Computed values

* NbO2 [I41/a], neutral O vacancy (site 2 of 2), 24-atom cell, Nb-rich: r2SCAN+rVV10 (remark: doubtful: it includes the strain energy of another functional's geometry) formation energy 2.17 eV
* Hf3Ti3C2N4 [Cm], neutral Hf vacancy (next to 3 C and 3 N), 36-atom cell, from the pure elements: PBEsol formation energy 5.19 eV
* hexagonal barium calcium ruthenium oxide Ba3CaRu2O9 [P6_3/mmc], neutral Vac_Ba center (site 1 of 2), 30-atom host supercell, chemical potentials taken from the elemental phases: PBEsol (remark: doubtful: the cell isn't fully relaxed) formation energy 6.99 eV
* K4PtGeF12 [P-3m1], neutral K vacancy (site 2 of 2), 36-atom cell, from the pure elements: PBEsol formation energy 5.52 eV
* hexagonal pentatitanium trisilicide, neutral Vac_Ti center (8-fold site), 32-atom cell, Si-rich growth conditions: PBEsol formation energy 1.65 eV
* tetragonal Al-Sn compound Al3Sn [I4/mmm], neutral Vac_Sn center, 32-atom cell, Al-rich growth conditions: PBE+D3(BJ) (remark: doubtful: it includes the strain energy of another functional's geometry) formation energy 0.72 eV
* marcasite-type ruthenium diantimonide, neutral Vac_Sb center, 24-atom cell, Sb-rich growth conditions: PBE (remark: doubtful: it includes the strain energy of another functional's geometry) formation energy 3.03 eV
* InAlPAs [R3m], neutral In vacancy, 28-atom cell, from the pure elements: PBE formation energy 2.67 eV